amorphous SiO2 with 4.1 OH per nm², band of the bend of OH bonded to Hf (mixed with the torsion of OH bonded to Si; one mode per cell) at the reacting site before the step O-H* + O-Hf(OH)3* → (O)2Hf(OH)2* + H2O (earlier: HfCl4 binds at O-H and loses Cl as HCl, then H2O replaces the grafted group's Cl with OH, releasing HCl (three times)), 1.5 nm² cell by GGA-PBEsol (remark: such values missed their lab check in r2SCAN+rVV10; one small patch, and a learned potential made the glass; less sure, as it couples to atoms that were held) -> harmonic vibrational frequency 648 cm^-1